Calculated properties

formula	space group	case	method	remark	result
thortveitite-type In₂Ge₂O₇	-	substitutional calcium on the indium site (Ca_In), 1 in 6	r2SCAN	-	total magnetic moment per cell 1 Bohr magnetons; largest local magnetic moment (spin contribution) 0.391 Bohr magnetons
chalcopyrite InCuTe₂	-	substitutional bismuth on the tellurium site (Bi_Te), 1 in 16	SOGGA11	doubtful	total magnetic moment per cell 0.020 Bohr magnetons; largest local magnetic moment (spin contribution) 0.002 Bohr magnetons
MnScAsO	No. 129	substitutional hafnium on the scandium site (Hf_Sc), 1 in 8	LDA	doubtful	total magnetic moment per cell 11.61 Bohr magnetons
CuP2O4H4	P21/c	neutral O vacancy (site 2 of 2), 44-atom cell	rVV10	-	total magnetic moment per cell 4 Bohr magnetons; largest local magnetic moment (spin contribution) 0.660 Bohr magnetons
orthorhombic MgGeN₂	-	substitutional indium on the germanium site (In_Ge), 1 in 8	BLYP	-	total magnetic moment per cell 0.922 Bohr magnetons; largest local magnetic moment (spin contribution) 0.174 Bohr magnetons
SnSr₂O₄	No. 138	substitutional cerium on the strontium site (Ce_Sr), 1 in 8	PBEsol	doubtful	total magnetic moment per cell 0.973 Bohr magnetons; largest local magnetic moment (spin contribution) 0.808 Bohr magnetons
HfNAt	-	substitutional oxygen on the nitrogen site (O_N) in a sheet, 1 in 8	r2SCAN+D3(BJ)	doubtful	total magnetic moment per cell 0.333 Bohr magnetons; largest local magnetic moment (spin contribution) 0.022 Bohr magnetons
delafossite CuGaO2	R-3m	Mo substituting for Cu, 14.3% Mo	PBEsol	-	total magnetic moment per cell 4.916 Bohr magnetons
lacunar spinel GaMo₄S₈	No. 216	substitutional selenium on the sulfur site (Se_S) (3-fold site), 12.5% Se	HSE06	-	total magnetic moment per cell 0.999 Bohr magnetons; largest local magnetic moment (spin contribution) 0.251 Bohr magnetons
Al₆InScN₈	No. 156	neutral vacancy on the aluminum sublattice (V_Al) (site 3 of 6), 48-atom cell	PBEsol	-	total magnetic moment per cell 2.945 Bohr magnetons; largest local magnetic moment (spin contribution) 0.520 Bohr magnetons
TaNbO5	C2	N substituting for O (site 2 of 6), 10% N	LDA	-	total magnetic moment per cell 1 Bohr magnetons; largest local magnetic moment (spin contribution) 0.252 Bohr magnetons
SnHf₂S₃Se₃	No. 156	substitutional aluminum on the tin site (Al_Sn), 1 in 4	LDA	doubtful	total magnetic moment per cell 0.001 Bohr magnetons; largest local magnetic moment (spin contribution) 0.000 Bohr magnetons